DFT results

Crystal & Space group & Functional & Formation enthalpy [eV per atom] & experimental value \\
\hline
Ge2 Sc5 Te2 & Cmce & r²SCAN+rVV10 & -1.12 & - \\
Ge1 Se1 Y2 & R$\bar{3}$m & r2SCAN & -1.63 & - \\
zirconium iron germanide ZrFe$_{3}$Ge$_{2}$ & P2$_{1}$/m & r2SCAN & -0.26 & - \\
rhenium aluminum germanide ReAlGe & I4mm & r2SCAN & -0.25 & - \\
As1 Cu1 O4 & C2/c & r²SCAN+rVV10 & -0.98 & - \\
Ho3Au3Sb4 & I-43d & r2SCAN & -0.92 & - \\
dysprosium bismuth oxide Dy$_{3}$BiO$_{3}$ & C2/m & r²SCAN+rVV10 & -3.13 & - \\
Bi3In5O12 & Ia-3d & r2SCAN & -1.52 & - \\
Cd3 O8 P2 & P2$_{1}$/c & r²SCAN+rVV10 & -2.04 & - \\
Ag-In compound Ag$_{2}$In & C2/c & r2SCAN & -0.04 & - \\
Cu2Al3 & P-3m1 & r2SCAN & -0.19 & - \\
Ag1 Ga1 Se1 Te1 & I2$_{1}$2$_{1}$2$_{1}$ & r2SCAN & -0.43 & - \\
Li1 N3 Si2 & Cmc2$_{1}$ & r2SCAN & -1.32 & - \\
ordered HgSn$_{0.5}$Ge$_{0.5}$As$_{2}$ & I$\bar{4}$ & r²SCAN+rVV10 & -0.01 & - \\
Ru-Ir compound Ru$_{5}$Ir$_{4}$ & I4/mmm & r2SCAN & -0.01 & - \\
potassium gallium telluride KGaTe$_{2}$ & I$\bar{4}$2d & HSE06 & -0.79 & - \\
Na-Sr-Hg compound NaSrHg & I4/mmm & r²SCAN+rVV10 & -0.35 & - \\
yttrium nickel germanide Y$_{4}$Ni$_{3}$Ge & Pmm2 & revTPSS & -0.52 & - \\
Ge1 Sb2 Ti5 & I4/mcm & r2SCAN & -0.66 & - \\
manganese tantalum oxide MnTaO$_{4}$ & P2$_{1}$/c & r2SCAN & -2.65 & - \\
murchisite (Cr$_{5}$S$_{6}$) & P$\bar{3}$1c & r2SCAN & -0.98 & - \\
In2SiO5 & C2/c & PBE0 & -2.13 & - \\
tin selenide SnSe$_{2}$ & Fd$\bar{3}$m & r2SCAN & -0.42 & SnSe2 (P-3m1): formation enthalpy = -124.7 kJ/mol, or -0.4308 eV/atom (298 K) \\
holmium sulfide Ho$_{3}$S$_{4}$ & Cmmm & r2SCAN & -2.38 & - \\
Y2MoRu3 & P63/mmc & r²SCAN+rVV10 & -0.26 & - \\
Eu2GeS4 & P21 & r2SCAN & -1.59 & - \\
I2 Sn2 Te1 & R$\bar{3}$m & HSE06+D3 & -0.42 & - \\
yttrium titanium nitride Y$_{3}$Ti$_{2}$N$_{4}$ & C2/m & r2SCAN & -1.72 & - \\
Al2 O11 Te4 & Pc & HSE06 & -1.60 & - \\
Cd2 S1 Se2 Zn1 & Cmc2$_{1}$ & HSE06 & -0.81 & - \\
Sm-Pd-Ga compound Sm$_{2}$Pd$_{4}$Ga$_{3}$ & Cmce & r2SCAN & -0.87 & - \\
scandium hafnium selenide Sc$_{2}$HfSe$_{4}$ & Cmmm & r²SCAN+rVV10 & -1.78 & - \\